ωB97M-V//ωB97X-D3(BJ) predicts that electron-impact cracking of SbOBr₂ gas to SbBr₂⁺ + O + 2e⁻ (remark: not checked against measurements) has a thermodynamic threshold energy at 0 K of 11.04 eV.